First-principles data

Hf$_3$NbTi$_2$C$_6$ (C2/m) / PET-MAD-S 1.6 (machine-learned potential) / incompressibility 233 GPa
Sc3InB2N6 (C2) / DFT (LDA) / E$_f$ -1.09 eV per atom
InGaAlN3 (P3m1), -1.5% biaxial strain in the (0001) plane / HSE06@PBE / theoretical E$_g$^dir 1.786 eV
rock-salt TaC (Fm$\bar{3}$m), under uniaxial strain of +1.5% in the [001] direction / DFT-PBEsol (remark: without LO-TO splitting) / highest optical phonon frequency at Γ 567 1/cm
Fe$_2$CoMnNi$_4$ (Pmmm) / optB88-vdW / magnetic moment 1.57 μ_B/atom
YAlGa$_2$N$_4$ (I$\bar{4}$), under uniaxial strain of -0.8% in the [001] direction / DFT-PBEsol / theoretical energy band gap 2.02 eV
L10 FePt (P4/mmm), +1% biaxial strain in the (001) plane, other dimensions held / DFT (LDA) (remark: without LO-TO splitting) / highest optical phonon frequency at Γ 231 1/cm
Mg$_2$HgZnTe$_4$ (R3m) / MACE-MPA-0 (machine-learned potential) / E$_f$ -0.61 eV per atom
Li$_2$TaSbO$_6$ (R3), [0001]–[11$\bar{2}$0] shear strain: +3% / DFT-PBEsol (remark: without LO-TO splitting) / highest optical phonon frequency at Γ 848 1/cm
Mn$_2$FeCo (Pmmm), +0.5% (001) biaxial strain / DFT (LDA) / magnetic moment 1.55 μ_B/atom
TiNbGe2 (Cmmm) / DFT-r2SCAN / longest center-to-vertex distance in the Ti coordination polyhedron 2.594 Å
Zn$_2$SnSiO$_6$ (R3) / DFT-PBE / second-order elastic constant C$_{13}$ 42.07 GPa / second-order elastic constant C$_{33}$ 176.1 GPa / second-order elastic constant C$_{44}$ 10.54 GPa / Voigt-Reuss-Hill Poisson ratio ν$_{VRH}$ 0.373
GeSi3O8 (P2/m), +1% biaxial strain in the (001) plane / GLLB-SC / directionally averaged hole effective mass (harmonic mean) 1.758 m₀
RbZnFeF$_6$ (Imma) / PBE+U / largest local magnetic moment (spin contribution) 4.420 μB
Na2LiF3 (P-3m1), -2% biaxial strain in the (0001) plane / PET-OMAD-S (machine-learned potential) / minimum optical phonon frequency ω$_{min}$ at the Γ point (imaginary modes negative) 133.1 1/cm
AlPO$_4$ (I$\bar{4}$2m) / DFT-PBEsol / theoretical energy band gap 4.81 eV [experimental value: AlPO4 (phase not stated): optical gap = 8.1 eV]